Simulation summary

(110) Al2FeMn surface [Fm-3m, No. 225], 6.1 Å film
functional: MACE-MPA-0 (machine-learned potential)
surface energy: 1.68 J/m²

TiHfF6 [Fm-3m, No. 225], La_Hf, 1 in 4
functional: PBEsol
density of states within about 0.4 eV of the Fermi level: 0.441 states/eV per atom
spin polarisation near the Fermi level: 99.15 %
net spin moment of the cell: 7 μB
largest spin moment on one atom: 1.323 μB

AlGa2Y6 [P-62m, No. 189], neutral Al_Y (11-fold site), 27-atom cell
functional: r2SCAN
mean outward shift of the defect site's first shell of neighbours: 0.010 Å
largest shift of a host atom: 0.868 Å

ZnCoRuTa [F-43m, No. 216]
functional: HSE06
remark: doubtful
theoretical band gap: 0.24 eV

Bi2CaS4 [R-3m, No. 166], 2D sheet, 1 layer
functional: SevenNet-0+D3(BJ) (machine-learned potential)
formation energy: -0.95 eV per atom

(100) YGe3 surface [Cmcm, No. 63], 10.0 Å film
functional: HSE06
theoretical band gap: 0.00 eV

V2CuF12, O_F (site 6 of 6) in a sheet, 8.33% O
functional: r2SCAN+rVV10
remark: doubtful
ionization energy: 8.88 eV

Ga4NP2As [Cm], Se substituting for P (site 2 of 2), 1 in 8
functional: HSE06
substitution energy: 0.25 eV